First-principles data

With r2SCAN + T-matrix and Boltzmann transport, we obtain for the oxygen interstitial in zinc-blende SiC (neutral, 1e20 defects/cm³) (remark: this method missed its lab check; rough, as an atom is too loosely held to be harmonic) a mean phonon scattering rate at 2 THz due solely to defect-induced IFC changes of 600 ns⁻¹, a mean phonon scattering rate at 3 THz due solely to defect-induced IFC changes of 22 ns⁻¹, a mean phonon scattering rate at 4 THz due solely to defect-induced IFC changes of 15 ns⁻¹, a mean phonon scattering rate at 6 THz due solely to defect-induced IFC changes of 49 ns⁻¹, a mean phonon scattering rate at 8 THz due solely to defect-induced IFC changes of 84 ns⁻¹ and a mean phonon scattering rate at 12 THz due solely to defect-induced IFC changes of 54 ns⁻¹.
With PBEsol (partly with r2SCAN force constants) + T-matrix and Boltzmann transport, we obtain for tin incorporated on the gallium sublattice in GaP (charge +1, no free-carrier scattering, 1e20 defects/cm³) (remark: the same calculation in r2SCAN missed its lab check on dopants that give free carriers; the defect's scattering is probably a little low) a mean phonon scattering rate at 0.5 THz due solely to defect-induced IFC changes of 0.00061 ns⁻¹, a mean phonon scattering rate at 1 THz due solely to defect-induced IFC changes of 0.013 ns⁻¹, a mean phonon scattering rate at 1.5 THz due solely to defect-induced IFC changes of 0.089 ns⁻¹, a mean phonon scattering rate at 2 THz due solely to defect-induced IFC changes of 0.47 ns⁻¹ and a mean phonon scattering rate at 3 THz due solely to defect-induced IFC changes of 11 ns⁻¹.
Calculations on the boron interstitial in GaAs (charge +1, no free-carrier scattering, 1e20 defects/cm³) with PBEsol (partly with r2SCAN force constants) + T-matrix and Boltzmann transport (remark: the same calculation in r2SCAN missed its lab check on dopants that give free carriers; the defect's scattering is probably a little low; from a small supercell, whose images affect the defect strongly) yield a mean phonon scattering rate at 0.5 THz due solely to defect-induced IFC changes of 0.041 ns⁻¹, a mean phonon scattering rate at 1 THz due solely to defect-induced IFC changes of 1.6 ns⁻¹, a mean phonon scattering rate at 1.5 THz due solely to defect-induced IFC changes of 89 ns⁻¹, a mean phonon scattering rate at 2 THz due solely to defect-induced IFC changes of 71 ns⁻¹, a mean phonon scattering rate at 3 THz due solely to defect-induced IFC changes of 64 ns⁻¹ and a mean phonon scattering rate at 4 THz due solely to defect-induced IFC changes of 51 ns⁻¹.
Calculations on silicon incorporated on the zinc sublattice in ZnInGaO4 (R3m, #160) (ordered model, charge +2, no free-carrier scattering, 1e20 defects/cm³) with r2SCAN + T-matrix and Boltzmann transport (remark: this method missed its lab check on dopants that give free carriers; the defect's scattering is probably a little low; the real, disordered material conducts heat much less well) yield a mean phonon scattering rate at 0.5 THz due solely to defect-induced IFC changes of 0.12 ns⁻¹, a mean phonon scattering rate at 1 THz due solely to defect-induced IFC changes of 2.5 ns⁻¹, a mean phonon scattering rate at 1.5 THz due solely to defect-induced IFC changes of 26 ns⁻¹, a mean phonon scattering rate at 2 THz due solely to defect-induced IFC changes of 160 ns⁻¹, a mean phonon scattering rate at 3 THz due solely to defect-induced IFC changes of 64 ns⁻¹ and a mean phonon scattering rate at 4 THz due solely to defect-induced IFC changes of 83 ns⁻¹.